Simulation summary

GaAl3 in C2/m / revPBE / electronic density of states near the Fermi level (within about 0.2 eV) 0.406 states/eV per atom